Calculated properties

| Compound | Symmetry | Method | Tl 6s PDOS per atom integrated over occupied states | VBM-referenced center of mass of the occupied Tl 6s partial DOS [eV] | Tl 6p PDOS per atom integrated over occupied states | Ge 4s PDOS per atom integrated over occupied states | VBM-referenced center of mass of the occupied Ge 4s partial DOS [eV] | Ge 4p PDOS per atom integrated over occupied states |
|---|---|---|---|---|---|---|---|---|
| Tl3GeTe3 | P-1, No. 2 | r2SCAN+rVV10 | 1.9 | -4.97 | 1.1 | 1.4 | -9.21 | 2.5 |